Calculated properties

With r2SCAN meta-GGA, we obtain for As in place of Si at the interface of SiO2 on Si(110), graded model (0.8×10¹⁴ per cm²) (remark: another sort of site lies lower; a nearly equal site gives another shift; an idealized interface; this method failed its lab check) a segregation energy relative to bulk silicon of 0.01 eV.
Calculations on interstitial copper at the interface of Si0.75Ge0.25 grown on (001)-oriented silicon (areal density 1.69 × 10¹⁴ cm⁻²) with r2SCAN meta-GGA (remark: the alloy is an ordered stand-in) yield a segregation energy relative to bulk silicon of -0.03 eV, an E(solute at interface) − E(solute in bulk Si0.75Ge0.25) of -0.08 eV and a partitioning energy (bulk Si0.75Ge0.25 minus bulk Si) of 0.06 eV.
Calculations on substitutional P on Ge or Si sites at the Ge/Si0.25Ge0.75(001) interface (areal density 0.79 × 10¹⁴ cm⁻²) with r2SCAN meta-GGA (remark: the alloy is an ordered stand-in) yield an E(solute at interface) − E(solute in bulk Si0.25Ge0.75) of 0.00 eV and a segregation energy relative to bulk germanium of -0.02 eV.
Calculations on H as an interstitial at the interface of NiSi0.5Ge0.5(010) on Si0.5Ge0.5(001) (0.81×10¹⁴ per cm²) with r2SCAN meta-GGA (remark: another sort of site lies lower; a nearly equal site gives another shift; an idealized interface; this method failed its lab check) yield an E(solute at interface) − E(solute in bulk Si0.5Ge0.5) of -1.12 eV and an E(solute at interface) − E(solute in bulk NiSi0.5Ge0.5) of -0.44 eV.
With HSE06 hybrid DFT, we obtain for substitutional Sb on the Si site at the C54-TiSi2(010)/Si(001) interface (areal density 1.35 × 10¹⁴ cm⁻²) (remark: the contact is strongly strained; the reference site may not be converged; an idealized interface; the same calculation in r2SCAN failed its lab check) a segregation energy relative to bulk silicon of -1.08 eV, an E_interface − E_bulk(C54-TiSi2) of the dopant of -0.54 eV and a partition energy between C54-TiSi2 and Si (E in C54-TiSi2 minus E in Si) of -0.54 eV.
With r2SCAN meta-GGA, we obtain for Se in place of Ge or Si at the interface of Si0.5Ge0.5 on Si(110) (0.6×10¹⁴ per cm²) (remark: the alloy is an ordered stand-in) a segregation energy relative to bulk silicon of -0.04 eV and an E(solute at interface) − E(solute in bulk Si0.5Ge0.5) of 0.01 eV.
With r2SCAN meta-GGA, we obtain for Pt_Co at the CoSi2(001)/Si0.5Ge0.5(001) interface (areal density 1.62 × 10¹⁴ cm⁻²) (remark: the contact is strongly strained; an idealized interface; this method failed its lab check) an E(solute at interface) − E(solute in bulk CoSi2) of 0.21 eV.
Calculations on N occupying the Si site at the SiO2/Si(110) boundary, abrupt model (areal density 1.59 × 10¹⁴ cm⁻²) with r2SCAN meta-GGA (remark: another sort of site lies lower; an idealized interface; this method failed its lab check) yield a segregation energy relative to bulk silicon of -2.19 eV and an upward shift of the SiO2 band edges relative to silicon caused by the dopant of -0.16 eV.
With HSE06 hybrid DFT, we obtain for interstitial copper at the interface of GaP grown on (001)-oriented silicon (areal density 1.69 × 10¹⁴ cm⁻²) a segregation energy relative to bulk silicon of 0.01 eV, an E(solute at interface) − E(solute in bulk GaP) of -0.68 eV and a partitioning energy (bulk GaP minus bulk Si) of 0.69 eV.
Calculations on As substituting for Si at the WSi2(110)/Si(111) interface (areal density 1.95 × 10¹⁴ cm⁻²) with r2SCAN meta-GGA (remark: the contact is strongly strained; an idealized interface; this method failed its lab check) yield a segregation energy relative to bulk silicon of -0.59 eV, an E(solute at interface) − E(solute in bulk WSi2) of -1.51 eV and a partitioning energy (bulk WSi2 minus bulk Si) of 0.93 eV.
With HSE06 hybrid DFT, we obtain for Sc substituting for Al or Ga at the Al0.25Ga0.75N/GaN(0001) interface (areal density 2.85 × 10¹⁴ cm⁻²) an E(solute at interface) − E(solute in bulk GaN) of -0.03 eV, an E(solute at interface) − E(solute in bulk Al0.25Ga0.75N) of 0.03 eV, a partitioning energy (bulk Al0.25Ga0.75N minus bulk GaN) of -0.06 eV and a change in the band offsets of Al0.25Ga0.75N relative to GaN of -0.01 eV.
Calculations on C occupying the Si site at the SiO2/Si(110) boundary, abrupt model (areal density 0.8 × 10¹⁴ cm⁻²) with r2SCAN meta-GGA (remark: an idealized interface; this method failed its lab check) yield a segregation energy relative to bulk silicon of -0.26 eV and an upward shift of the SiO2 band edges relative to silicon caused by the dopant of 0.02 eV.
With r2SCAN meta-GGA, we obtain for Fe_i at the SiO2/Si(110) interface (graded interface model) (areal density 0.8 × 10¹⁴ cm⁻²) (remark: an idealized interface; this method failed its lab check) a segregation energy relative to bulk silicon of 0.03 eV and an upward shift of the SiO2 band edges relative to silicon caused by the dopant of 0.00 eV.
Calculations on S_Si at the A-type CoSi2/Si(111) interface (areal density 1.95 × 10¹⁴ cm⁻²) with r2SCAN meta-GGA (remark: a nearly equal site gives another shift; the contact is strongly strained; a lone dopant may differ; an idealized interface; this method failed its lab check) yield an E(solute at interface) − E(solute in bulk CoSi2) of -0.26 eV.
With HSE06 hybrid DFT, we obtain for Se substituting for Si at the WSi2(110)/Si(111) interface (areal density 1.95 × 10¹⁴ cm⁻²) (remark: the contact is strongly strained; a lone dopant may differ; an idealized interface; the same calculation in r2SCAN failed its lab check) a segregation energy relative to bulk silicon of -1.98 eV, an E(solute at interface) − E(solute in bulk WSi2) of -3.31 eV and a partitioning energy (bulk WSi2 minus bulk Si) of 1.34 eV.
Calculations on substitutional As on the Ge/Si site at the PtSi(110)/Si0.5Ge0.5(111) interface (areal density 1.25 × 10¹⁴ cm⁻²) with HSE06 hybrid DFT (remark: a nearly equal site gives another shift; the reference site may not be converged; a lone dopant may differ; an idealized interface; the same calculation in r2SCAN failed its lab check) yield an E(solute at interface) − E(solute in bulk Si0.5Ge0.5) of -0.93 eV, an E(solute at interface) − E(solute in bulk PtSi) of -1.75 eV and a partitioning energy (bulk PtSi minus bulk Si0.5Ge0.5) of 0.82 eV.